* Mn5FeRh6 (Immm): r²SCAN E_f -0.41 eV atom⁻¹
* Y4Mg7Si6 (C2/m): r²SCAN average Bader volume per Y atom 17.3 Å³, average Bader volume per Mg atom 6.9 Å³, average Bader volume per Si atom 40.8 Å³